{"compound": "Ca1 I1 N1 Sr1", "space_group": "R3̄m", "system": "(112̄0) surface, 3.9 Å film", "method": "PBEsol+D3(BJ)", "ionization potential [eV]": 2.75}
{"compound": "Pd2Cu7", "space_group": "P-31m", "system": "(10-10) surface, 7.8 Å film", "method": "GGA-PBEsol", "density of states within about 0.2 eV of the Fermi level [states/eV per atom]": 0.383}